Computed values

- AB-type thermal ALD of Ru on Ru(10-15) (A = Ru(1,3-butadiene)(PhEt), B = H2), doses: 10 Pa for 2 s then 100 Pa for 10 s, with 5 s purges, PhEt: ethylbenzene: a mean-field microkinetic model on RPBE//rev-vdW-DF2 (worse than guessing on published processes) (remark: this model missed its lab check; every site acts as a step edge in the model; the precursor already loosens a ligand as it lands; the model has no sink for the precursor's carbon, so any that stays limits growth; unlimited, CVD-like growth from an endless supply of gas, with solid C favoured) net Ru growth per cycle (400 °C) 47 atoms/nm²